Simulation summary

According to transition-state theory on HSE06-D3(BJ)//r2SCAN+rVV10, the reaction O-H* + O-Al(NMe2)2* → (O)2Al(NMe2)* + HNMe2 (later ligand exchange; following O-H* + Al(NMe2)3 → O-Al(NMe2)2* + HNMe2; the grafted Al is bonded to one O and one OH of the surface) on amorphous SiO2 with a surface OH density of 4.1 nm⁻² (1.45 nm² supercell) (remark: r2SCAN+rVV10 missed its lab check on barriers; may be largely strain; one patch of a glass that a learned potential made; the products lie above the transition state) has a log₁₀(k/s⁻¹) from the initial state at 100 °C of 10.7, a log₁₀(k/s⁻¹) from the initial state at 200 °C of 11.2, a log₁₀(k/s⁻¹) from the initial state at 300 °C of 11.5 and a log₁₀(k/s⁻¹) from the initial state at 400 °C of 11.8. At the transition-state theory on rev-vdW-DF2//r2SCAN+rVV10 level, the reaction N-H* + AlMeCl2 → N-AlCl2* + CH4 (first ligand exchange) on β-Si3N4(0001) slab with 6.0 NH2 and 6.0 NH surface sites per nm² (1.50 nm² supercell) (remark: r2SCAN+rVV10 missed its lab check on barriers) shows a log10(k_f/s⁻¹) at 100 °C starting from the adsorbed pre-reaction complex of -5.5, a log10(k_f/s⁻¹) at 200 °C starting from the adsorbed pre-reaction complex of -1.5, a log10(k_f/s⁻¹) at 300 °C starting from the adsorbed pre-reaction complex of 1.1 and a log10(k_f/s⁻¹) at 400 °C starting from the adsorbed pre-reaction complex of 3.0. At the transition-state theory on ωB97M-V//r2SCAN+rVV10 level, the reaction Ge-H* + ZrCp(NMe2)3 → Ge-NMe2* + ZrH(C5H5)(NMe2)2 (ligand's swap with surface hydrogen) on 2×1-reconstructed Ge(100) with each dimer atom terminated by one H (1.28 nm² surface cell) (remark: not checked against measurements; a lower path may exist; the products lie above the transition state; this method's largest rise lies between other states) shows a lg(k/s⁻¹), adsorbed state → TS, at 100 °C of -1.2, a lg(k/s⁻¹), adsorbed state → TS, at 200 °C of 1.5, a lg(k/s⁻¹), adsorbed state → TS, at 300 °C of 3.3 and a lg(k/s⁻¹), adsorbed state → TS, at 400 °C of 4.6.